{"formula": "Sc2Hf2N3", "sg": "C2/m", "xc": "r²SCAN+rVV10", "net magnetization [Bohr magnetons per atom]": 0.0}
{"formula": "orthorhombic Er₂Ir₂In", "sg": "Immm", "xc": "r²SCAN", "remark": "4f moments left out", "net magnetization [Bohr magnetons per atom]": 0.0}
{"formula": "monoclinic Nb₃Mo₇", "sg": "C2/m", "xc": "r²SCAN+rVV10", "net magnetization [Bohr magnetons per atom]": 0.0}
{"formula": "orthorhombic ordered Ta₀.₂₅Nb₀.₇₅C", "sg": "Cmmm", "xc": "PBEsol", "net magnetization [Bohr magnetons per atom]": 0.0}
{"formula": "orthorhombic Sr₃Bi₂O", "sg": "Cmcm", "xc": "r²SCAN", "net magnetization [Bohr magnetons per atom]": 0.0}
{"formula": "rhombohedral Sc₂TeI₂", "sg": "R3̄m", "xc": "r²SCAN+D4", "net magnetization [Bohr magnetons per atom]": 0.0}
{"formula": "Fe7Co24Sn", "sg": "Pm-3m", "xc": "r²SCAN", "net magnetization [Bohr magnetons per atom]": 1.9}
{"formula": "monoclinic Ge₂SiS₆", "sg": "C2/c", "xc": "r²SCAN+rVV10", "net magnetization [Bohr magnetons per atom]": 0.0}
{"formula": "hexagonal BaRh₃Pb₂", "sg": "P6/mmm", "xc": "r²SCAN", "net magnetization [Bohr magnetons per atom]": 0.0}
{"formula": "monoclinic SiO₂", "sg": "Cm", "xc": "r²SCAN+rVV10", "net magnetization [Bohr magnetons per atom]": 0.0}
{"formula": "rhombohedral Cu₅Ge", "sg": "R32", "xc": "r²SCAN+rVV10", "net magnetization [Bohr magnetons per atom]": 0.0}
{"formula": "Sc3ZnN", "sg": "R-3c", "xc": "r²SCAN", "net magnetization [Bohr magnetons per atom]": 0.0}